Simulation summary

| crystal | symmetry | method | remark | energy of mixing from CdSnGe2O7 and CdSnSi2O7 in the C2 structure [meV/atom] |
|---|---|---|---|---|
| CdGeO7SiSn | #1 | DFT-PBE | doubtful: it includes the strain energy of another functional's geometry | 1.616 |